Simulation summary

When Li2TaNbO6 (R3) is calculated with DFT-PBE (remark: doubtful: it includes the strain energy of another functional's geometry), the mixing energy relative to LiNbO3 and LiTaO3 in the R3c structure is 1.896 meV/atom.